Simulation summary

amorphous HfO₂ with 6.7×10¹⁴ OH/cm², reaction O-H* + HfCpCl3 → O-Hf(C5H5)Cl2* + HCl (HfCpCl3 = trichloro(cyclopentadienyl)hafnium) at a full inhibitor layer of aniline (bound by aniline + OH* → C6H6N* + H2O; 4.2 per nm²), less one molecule per cell,, 1.19 nm² cell, gas at 10 Pa | transition-state theory on HSE06-D3(BJ)//r2SCAN+rVV10 (remark: not checked against measurements; from a constrained structure, not a true saddle; one patch of a glass that a learned potential made; other bonds change too; the true top may be higher; with estimated vibrations) | log10 of the net turnover frequency in s⁻¹ at 150 °C, neglecting competing reactions: -5.4 | log10 of the net turnover frequency in s⁻¹ at 250 °C, neglecting competing reactions: -5.0 | log10 of the net turnover frequency in s⁻¹ at 350 °C, neglecting competing reactions: -4.6
clean W(110) surface, bis(cyclopentadienyl)dimethylhafnium adsorbed on a full inhibitor layer of butanethiol (bound by BuSH → C4H9S* + ½ H2; 6.1 per nm²), less one molecule per cell,, 1.48 nm² cell | rev-vdW-DF2//r2SCAN+rVV10 (remark: not checked against measurements; the reference layer relaxed to a lower form) | adsorption energy of the intact molecule, negative when bound: -0.52 eV
clean Cu(111) surface, reaction Ru(PhEt)(Et-chd) → Ru(PhEt)* + Et-chd* (Ru(PhEt)(Et-chd) = (1-ethyl-1,4-cyclohexadiene)(ethylbenzene)ruthenium) at a full inhibitor layer of acetic acid (bound by AcOH → C2H3O2* + ½ H2; 6.7 per nm²), less one molecule per cell,, 1.48 nm² cell | rev-vdW-DF2//r2SCAN+rVV10 (remark: not checked against measurements; a surface atom is drawn up, over an unknown barrier; from a constrained structure, not a true saddle; the inhibitors move aside, over an unknown barrier) | saddle-point energy relative to the isolated reactants: 2.61 eV | reaction barrier from the adsorbed state: 3.19 eV | ETS(inhibited) − ETS(uninhibited), each at its best site: 2.40 eV
amorphous SiO₂ with 4.1×10¹⁴ OH/cm², HfCl4 adsorbed on a full inhibitor layer of (tert-butyl)(dimethylamino)dimethylsilane (bound by SiMe2(tBu)(NMe2) + H* → SiC6H15* + C2H7N; 2.1 per nm²), 1.45 nm² cell | optB88-vdW//r2SCAN+rVV10 (remark: not checked against measurements; one patch of a glass that a learned potential made; the slab has a lower form) | adsorption energy of the intact molecule, negative when bound: -0.86 eV
amorphous WO3 with 4.1 OH per nm² (a model of tungsten's native oxide), carrying the product of O-H* + RuCp2 → O-Ru(C5H5)* + CpH, reaction Ru(C5H5)* + H2 → RuH(C5H5)* + H* (with that H on an atom that held the fragment), 1.46 nm² cell | optB88-vdW//r2SCAN+rVV10 (remark: not checked against measurements; one patch of a glass that a learned potential made; the path was followed in a higher electronic state; the precursor's own reaction is doubtful) | reaction barrier from the adsorbed state: 1.28 eV | saddle-point energy relative to the isolated reactants: 1.17 eV | reaction energy from the separated reactants to the adsorbed products: 0.87 eV
OH-covered wurtzite CoO(0001) (5.7 bridging OH/nm²) as a model for the native oxide on Co, reaction [C4H9O3P]H* + Ru(EtCp)2 → [C4H9O3P]Ru(EtCp)* + EtCpH (Ru(EtCp)2 = bis(ethylcyclopentadienyl)ruthenium) at a full inhibitor layer of butylphosphonic acid (bound by BuPO3H2 → PC4H10O3* + H*; 2.8 per nm²), 1.40 nm² cell | rev-vdW-DF2//r2SCAN+rVV10 (remark: not checked against measurements; an unconfirmed saddle; this method nearly closes the oxide's gap) | saddle-point energy relative to the isolated reactants: 1.03 eV | reaction barrier from the adsorbed state: 1.90 eV
bare Ru(0001), reaction Ir(MeCp)(chd) → Ir(chd)* + MeCp* (Ir(MeCp)(chd) = (1,3-cyclohexadiene)(methylcyclopentadienyl)iridium), 1.01 nm² cell, gas at 10 Pa | transition-state theory on optB88-vdW//r2SCAN+rVV10 (remark: r2SCAN+rVV10 missed its lab check on sticking probabilities; a higher saddle may lie on the way; crowded by its periodic images; the adsorbed molecule has a nearly broken bond) | log10 of the net turnover frequency in s⁻¹ at 150 °C, neglecting competing reactions: 4.1 | log10 of the net turnover frequency in s⁻¹ at 250 °C, neglecting competing reactions: 4.1 | log10 of the net turnover frequency in s⁻¹ at 350 °C, neglecting competing reactions: 4.1 | log10 of the net turnover frequency in s⁻¹ at 450 °C, neglecting competing reactions: 4.0
clean (100) surface of TiN, reaction C2H5* + H2 → C2H6 + H* at a full inhibitor layer of iodoethane (bound by EtI → C2H5* + I*; 1.7 per nm²), 1.78 nm² cell | r2SCAN+rVV10 | transition-state Bader charge of the reacting C atom: -0.37 e
clean Mo(110) surface, MoCl5 adsorbed on a full inhibitor layer of butyltrihydroxysilane (bound by Si(nBu)(OH)3 → SiC4H11O3* + ½ H2; 5.2 per nm²), 1.54 nm² cell | r2SCAN+rVV10 (remark: not checked against measurements; the adsorbed precursor is ionized, so this holds only at about one per cell; the reference layer relaxed to a lower form) | adsorption energy of the intact molecule, negative when bound: -1.73 eV
bare c-TaN(100) (distorted), reaction Ru(acac)3 → C15H20O6Ru* + H* (by C-H scission, on the surface's metal atoms; Ru(acac)3 = tris(acetylacetonato)ruthenium), 1.54 nm² cell | r2SCAN+rVV10 (remark: crowded by its periodic images; the ideal slab's distortion is peculiar to this cell) | transition-state Bader charge of the reacting C atom: -0.02 e | transition-state Bader charge of the reacting H atom: -0.30 e
disordered RuO2 layer on Ru(0001), with 3.8 OH per nm² (a model of ruthenium's native oxide), reaction C5H7O2* + H2O → Hacac + OH* at a full inhibitor layer of acetylacetone (enol) (bound by Hacac + OH* → C5H7O2* + H2O; 2.5 per nm²), 1.57 nm² cell, gas at 10 Pa | transition-state theory on rev-vdW-DF2//r2SCAN+rVV10 (remark: r2SCAN+rVV10 missed its lab check on layers' densities and losses; a higher saddle may lie on the way; an unconfirmed saddle; its electronic state is in doubt; one patch of a glass that a learned potential made; the saddle covers only an earlier part of the step) | Arrhenius activation energy of the reaction from the adsorbed state at 250 °C: 1.16 eV | log10 of the forward rate constant from the adsorbed state (s⁻¹) at 250 °C: 2.4 | log10 of the reactive sticking probability at 250 °C: -5.9